Formula  Case  Method  Remark  Energy barrier measured from the adsorbed state [eV]  Apparent activation energy (TS relative to the separated reactants) [eV]  Eb,rev referenced to the adsorbed products [eV]  Overall reaction barrier, maximum energy rise from any state to a subsequent state, including product desorption [eV]
α-cristobalite SiO2(101) with 4.9 single silanols per nm²  reaction O-Co(C5H5)* + H2O2 → O-Co(OOH)* + CpH (co-reactant's ligand exchange; following O-H* + CoCp2 → O-Co(C5H5)* + CpH; the grafted Co is bonded to one O and one OH of the surface), 1.63 nm² cell  HSE06-D3(BJ)//r²SCAN+rVV10  r2SCAN+rVV10 missed its lab check on barriers; a lower path may exist; a spin crossing wasn't calculated; the reference surface isn't in its lowest form; the reference surface relaxed to a lower form; the surface rearranged as it relaxed  0.63  0.13  0.48  0.98